- the second transition state in the aqueous cleavage of the Si-O bond of Si(OH)3-OSi(OH)F2 (a cluster model of SiO2) by HF with H3O⁺, 3 further explicit waters, etchant at 1 mol/L, its parts already together, associative path; at this point: H transfer: B3LYP-D4/C-PCM Si-O bond distance (bond to the leaving group) 1.711 Å, imaginary frequency (absolute value) 160 1/cm
- the reaction BHCl* → BH* + Cl* on Ir(111): harmonic transition-state theory on RPBE//rev-vdW-DF2 log10 k_fwd (s⁻¹) at 200 °C 12.1, log10 k_fwd (s⁻¹) at 300 °C 12.3, log10 k_fwd (s⁻¹) at 400 °C 12.5, log10 of the reverse rate constant in s⁻¹ at 300 °C, per site at unit coverages 8.1
- wz-Al0.75Sc0.25N with a cation-site Y concentration of 8.33%, Al32Sc12Y4N48 SQS (one configuration), (0001) film strained biaxially by +3%, homogeneous +P to -P or reverse switching through the layered hexagonal structure: r²SCAN+rVV10 (remark: not checked against measurements) switching barrier Eb 111.1 meV per formula unit, energy of the polarization-reversed state with respect to the starting state, for a fixed dopant arrangement 12.9 meV per formula unit
- single MoS2 sheet, recoil ejection of S from the surface, kick 50° from the outward normal at a random open azimuth to the S atom, which has 3 S-Mo bonds to the surface and is outermost, 1.40 nm² cell at 0 K: r2SCAN (remark: not checked against measurements) vertical dissociation energy for removing a neutral sulfur atom at fixed geometry 6.03 eV
- the gas-phase dissociative electron attachment e⁻ + GeH2Ph → GeH2⁻ + Ph: r²SCAN-D4//ωB97X-D3(BJ) (remark: not checked against measurements) thermochemical onset at 0 K 1.38 eV
- cubic boron nitride, V_B center, ground-state configuration in each charge state: HSE06 (remark: not checked against measurements) charge-state transition level (−1/−2) referenced to the VBM 2.87 eV, rate of change with pressure of ET − EV for the (-1/-2) level 5 meV/GPa, pressure coefficient of EC − ε(-1/-2) -2 meV/GPa
- zincblende gallium(III) arsenide, Pt_Ga center: r2SCAN (remark: the spin is unsure) number of unpaired spins in charge state +1 0.0, number of unpaired spins in charge state 0 1, number of unpaired spins in charge state -2 1, Pt site-projected magnetic moment inside the PAW augmentation sphere, defect charge 0 0.32 μB, Pt site-projected magnetic moment inside the PAW augmentation sphere, defect charge -2 0.33 μB
- gas-phase dissociative electron attachment e⁻ + SnCl2(NEtMe) → SnCl(NEtMe)⁻ + Cl: ωB97M-V//ωB97X-D3(BJ) (remark: not checked against measurements) thermochemical onset at 0 K 1.37 eV
- aqueous cleavage of the Si-O bond of Si(CH2Cl)(OH)2-OSiH3 (a cluster model of a low-k film or a silane's monolayer) by water, in neat water with 3 additional explicit waters, associative route: LC-ωPBE-D3(BJ)/SMD//B3LYP-D4 (remark: this method missed its lab check; the change with temperature is unreliable) decadic logarithm of the Eyring–Polanyi rate per bond in s⁻¹ at 80 °C in neat water -2.5, decadic logarithm of the Eyring–Polanyi rate per bond in s⁻¹ at 160 °C in neat water -1.5
- otherwise H-covered Si(001)-2×1, with its top two layers of Ge, reaction Cl* + H* → HCl(g) (recombinative desorption) with one atom from each of two neighbouring top atoms that aren't dimerised (GeH-Cl and GeH-H), 2.36 nm² surface cell: RPBE//r²SCAN+rVV10 (remark: not checked against measurements) reaction energy to the separated products 0.02 eV
- cubic aluminum (space group Fm-3m), (111) cleavage through a layer of interstitial H, 1 H per 2 primitive in-plane unit cells (planar density 7.26 × 10¹⁴ cm⁻²), electrically neutral cell, cleaved between layers initially 2.30 Å apart, H on the relaxed fracture surface: r2SCAN q_Bader(H) -0.96 e, shortest hydrogen-aluminum distance 1.899 Å, vertical position of H with respect to the outermost host atom (positive outward) 0.94 Å
- gas-phase H2 activation by Ru(CO)3 through oxidative addition to yield RuH2(CO)3: CCSD(T)//ωB97X-D3(BJ) (remark: the same calculation in ωB97M-V missed its lab check on transition metals' reaction enthalpies) enthalpy of reaction at 298 K -120.7 kJ/mol
- gaseous AlCl2(NCO), name: dichloro(isocyanato)aluminium: binary-encounter-Bethe (BEB) theory on Hartree-Fock orbitals with an ωB97M-V threshold (remark: not checked against measurements) Maxwellian electron-impact ionization rate coefficient at Te = 2 eV 1.2e-16 m³/s, Maxwellian electron-impact ionization rate coefficient at Te = 3 eV 1.4e-15 m³/s, Maxwellian electron-impact ionization rate coefficient at Te = 5 eV 1.2e-14 m³/s, Maxwellian electron-impact ionization rate coefficient at Te = 10 eV 7.3e-14 m³/s
- gas-phase ion-pair formation e⁻ + C5Me5H → C10H15⁺ (SMILES [CH2]C1=C(C)C(C)C(C)=C1C) + H⁻ + e⁻, parent molecule: pentamethylcyclopentadiene: B2GP-PLYP-D3(BJ)//ωB97X-D3(BJ) (remark: not checked against measurements) thermochemical onset at 0 K 9.67 eV
- amorphous In-Ga-Zn oxide (In:Ga:Zn = 4:1:1), In atom (bonded to 5 O; 3.65 Å from the defect) at interstitial H (charge +1; as a hydroxyl; nearest metals In at 2.7 Å, In at 2.7 Å, In at 2.8 Å, In at 3.0 Å and In at 3.1 Å): r2SCAN (remark: not checked against measurements; a learned potential made the glass; the structure isn't a minimum in HSE06; includes a lasting rearrangement of the glass; without the cell's charged background, about 0.2 eV higher per unit of positive charge; with the core hole its sign may differ) initial-state In 1s core-level shift (CLS) from the mean In binding energy in the defect-free film -0.29 eV, change in the atom's initial-state In 1s binding energy on introducing the defect -0.15 eV
- anatase TiO2(001) without adsorbates, etch step HF(g) → F (on 1 Ti) + H (on 1 O) (HF splitting its H-F bond, starting over Ti and O), 1.28 nm² surface cell: rev-vdW-DF2//r²SCAN+rVV10 (remark: not checked against measurements) product energy with respect to the separated reactants -2.40 eV
- missing oxygen atom in amorphous In-Ga oxide with an In-to-Ga atomic ratio of 1:1: HISS + transition-state theory with r²SCAN prefactors (remark: a learned potential made the glass; not checked against measurements) standard deviation among samples of the activation energy of the defect diffusivity D, charge +2, 100 to 400 °C 0.32 eV
- Al2O3(0001) (α phase, clean surface), ordered monolayer of the thiol C6H6S (R-SH → RS* + H*, R = phenyl, H* on a surface anion), areal density 5.11 nm⁻², 2-molecule supercell: optB88-vdW on rev-vdW-DF2 geometries (remark: not checked against measurements) energy change per molecule on reaction of the gas with the uncoated surface (negative if energy is released) -1.71 eV
- wurtzite zinc(II) oxide (space group P6_3mc), Co_Zn center, charge +1, spin 2, about Cs symmetry, nucleus: Zn with 4 O at 1.96 to 2.02 Å, 3.24 Å from the atom with the most spin: HSE06 (remark: the isotropic part lacks core polarization) a_iso(⁶⁷Zn) 0.22 MHz, ⁶⁷Zn anisotropic hyperfine constant b (A∥ = a + 2b) 0.27 MHz
- reaction 6 RhSi(s) + Si2H6(g) → 2 Rh3Si4(s) + 3 H2(g): r²SCAN+rVV10//rev-vdW-DF2 (remark: not checked against measurements) ΔEel for the reaction -0.64 eV, ΔG at 200 °C with each gas at 1 bar -1.62 eV, ΔG at 300 °C with each gas at 1 bar -1.81 eV, ΔG at 400 °C with each gas at 1 bar -1.99 eV
- reaction Mo((CH3)3CN)2(N(CH3)2)2* → Mo((CH3)3CN)(N(CH3)2)2* + (CH3)3CN* on Mo(110) precovered with 1.7 N(CH3)2 per nm², surface cell area 1.75 nm²: rev-vdW-DF2 (remark: this method missed its lab check on clean surfaces' barriers) activation energy from the adsorbed reactant 0.18 eV, apparent activation barrier, referenced to the gas-phase reactant -3.90 eV, transition-state destabilisation relative to the clean surface, both energies referenced to the gas (positive = less stable) 0.32 eV
- LaCl2(C2H4) + Cl⁺ + 2e⁻ channel in the electron ionization of gas-phase LaCl3(C2H4): ωB97M-V//ωB97X-D3(BJ) (remark: not checked against measurements) thermochemical onset at 0 K 17.81 eV
- a shorted capacitor of polar (Pca21) Hf0.5Zr0.5O2 (001) between W(110) electrodes, 8 cation planes thick, ordered alloy, bcc W strained to fit the film, abrupt single-domain model, polarization counted from cubic fluorite, with 1/2 N added for each outermost cation at its top interface: TASK on r²SCAN+rVV10 geometries (remark: not checked against measurements; such voltages were far off in lab checks, mostly with the wrong sign) internal bias voltage at zero displacement field (top minus bottom electron barrier height) 0.08 V
- second transition state in the aqueous cleavage of the Si-H bond of Si(OSiH3)3-H (a cluster model of silicon's native oxide) by acid hydrolysis with H3O⁺, 3 further explicit waters, etchant at 1 mol/L, associative path; at this point: Si-H breaks and 2 H transfers: ωB97M-V/SMD//B3LYP-D4 Wiberg bond order between the central Si and the leaving H 0.39, IAO-derived charge of the silicon center 1.78 e, net atomic charge of the leaving H from IAO population analysis -0.27 e